Calculated properties

diamond (carbon), substitutional Cd (Cd(C)), charge 0, spin 1, about C3v symmetry, nucleus: C with 3 C at 1.48 to 1.50 Å and 1 Cd at 1.92 Å, with the most spin, mean of 3 alike | HSE06 | principal ¹³C hyperfine value (smallest in size) 3.14 MHz | principal ¹³C hyperfine value (middle in size) 4.42 MHz | principal ¹³C hyperfine value (largest in size) 76.7 MHz | core-polarization part of the isotropic ¹³C hyperfine coupling -29.7 MHz
4H-silicon carbide, Ti–Cl complex (Ti(Si)–Cl(C)), 4H polytype, charge 0, spin 1/2, on the quasi-cubic site of C and the quasi-cubic site of Si, about Cs symmetry, nucleus: C with 3 Si at 1.83 to 1.84 Å and 1 Ti at 2.03 Å, 2.03 Å from the atom with the most spin, mean of 2 alike | HSE06 (remark: the ground state is unsure) | principal ¹³C hyperfine value (smallest in size) -3.79 MHz | principal ¹³C hyperfine value (middle in size) -9.67 MHz | principal ¹³C hyperfine value (largest in size) -12.0 MHz | core-polarization part of the isotropic ¹³C hyperfine coupling -0.87 MHz